* orthorhombic BaSrCuGe₂Si (space group Fmmm): r²SCAN stiffness matrix element C11 140 GPa, stiffness matrix element C12 23.6 GPa, stiffness matrix element C13 31.6 GPa, stiffness matrix element C22 99.6 GPa, stiffness matrix element C23 22.0 GPa, stiffness matrix element C33 132 GPa